Calculated properties

Ta2Co (I4/mcm), Na substituting for Ta, 1 in 16 | r²SCAN | ΔE_sub: 3.87 eV